La2SnI2 (space group R-3m)
functional: RPA@r²SCAN
formation energy: -1.43 eV/atom

Ni2In-type CaH₂ (space group P6₃/mmc), initial symmetry P63/mmc
functional: DFT-r2SCAN
formation energy: -0.61 eV/atom
expt.: CaH2 (Pnma): formation enthalpy = -186.2 kJ/mol (298 K)

Pd₃Sb₂S₈ (space group P3̄m1)
functional: rVV10
formation energy: -0.22 eV/atom

Ti₃VS₃Se₅ (space group P3m1)
functional: GAM
remark: doubtful: it includes the strain energy of another functional's geometry
formation energy: -0.50 eV/atom

VIrCoGe (space group P4mm)
functional: MACE-MPA-0 (machine-learned potential)
formation energy: -0.21 eV/atom

VCoGe (space group F4̄3m)
functional: rMS-RPBEl
formation energy: -0.44 eV/atom

Mn₆WFe (space group Amm2)
functional: PET-OMat-S (machine-learned potential)
formation energy: 0.07 eV/atom

PInO₃ (space group Pnma)
functional: DFT-PBEsol
formation energy: -1.69 eV/atom